Simulation summary

product complex of the gas-phase reaction Ru(C2H5)Cp(CO)2 + Si(NH2)4 → Ru(NH2)Cp(CO)2 + Si(NH2)3(CH2CH3), singlet; second reactant: a molecular model of an amino group; surface modeled: silicon nitride by ωB97M-V//ωB97X-D3(BJ) (remark: not checked against measurements) → enthalpy at 298 K relative to the separated reactants 64.9 kJ/mol
complex between the products W(NH2)F5 and SiF(NH2)3 of the gas-phase reaction of WF6 with Si(NH2)4, singlet; second reactant: a molecular model of an amino group; surface modeled: silicon nitride by r2SCAN-D4//ωB97X-D3(BJ) (remark: not checked against measurements) → enthalpy at 298 K relative to the separated reactants -80.4 kJ/mol
pre-reaction complex for the gas-phase abstraction reaction PtCl2(CO)2 + SiH3 → PtCl(CO)2 + SiH3Cl, spin-1/2 state by PW6B95-D3(BJ)//ωB97X-D3(BJ) (remark: not checked against measurements; strong spin-orbit coupling is left out) → enthalpy at 298 K relative to the separated reactants -64.7 kJ/mol
the product complex of the gas-phase protolysis Rh(C2H4)2(acac) + CH3OH → Rh(C2H4)2(CH3O) + Hacac, singlet; Hacac: acetylacetone (enol), acac: acetylacetonate by ωB97M-V//ωB97X-D3(BJ) (remark: not checked against measurements) → enthalpy at 298 K relative to the separated reactants 58.9 kJ/mol
product complex of the gas-phase protolysis WH2Cp2 + N2H4 → WH2(NH2NH)Cp + CpH, singlet state by PBE0-D3(BJ)//ωB97X-D3(BJ) (remark: not checked against measurements) → enthalpy at 298 K relative to the separated reactants 60.2 kJ/mol
reactant complex of the gas-phase reaction Zr(N(CH3)2)4 + HOSiH2OSiH2OH → Zr(OSiH2OSiH2OH)(N(CH3)2)3 + HN(CH3)2, singlet; second reactant: a molecular model of a pair of neighbouring silanols; surface modeled: silica by PW6B95-D3(BJ)//ωB97X-D3(BJ) (remark: not checked against measurements) → enthalpy at 298 K relative to the separated reactants -89.6 kJ/mol
reactant complex of the gas-phase ligand exchange MoH2Cp2 + AlH3 → MoH3Cp + AlH2Cp, singlet state by PBE0-D3(BJ)//ωB97X-D3(BJ) (remark: not checked against measurements) → enthalpy at 298 K relative to the separated reactants -100.9 kJ/mol
reactant complex of the gas-phase ligand exchange Ru(Me-amd)2(CO)2 + BH3 → RuH(Me-amd)(CO)2 + BH2N(C(CH3)(NCH3))(CH3), singlet; Me-amd: N,N'-dimethylacetamidinate by r2SCAN-D4//ωB97X-D3(BJ) (remark: not checked against measurements) → enthalpy at 298 K relative to the separated reactants -122.8 kJ/mol